First-principles data

HfSiO₄ with an amorphous structure, reaction Hf-O + HBr → Hf-Br + H-O of one molecule with one Hf-O bond, at one 1.99 Å bond picked for a low transition state, with the attacked Hf bonded to 5 O, and the leaving O to 1 Si and 1 Hf at an angle of 109° to the bond by r2SCAN+rVV10 (remark: a learned potential made the glass; other bonds change too; the attacked bond doesn't fully break) -> zero-point correction to the reaction energy (from the free gas and the empty glass) 0.15 eV
fluorinated anatase TiO2(001), with 4.7 terminal F per nm², after adsorbing 6.2 HF per nm², 1.28 nm² cell by HSE06//r2SCAN+rVV10 (remark: a rebuilt layer, which a real surface needn't reach) -> shift of the vacuum level from the unmodified surface (against the potential deep in the slab) -0.45 eV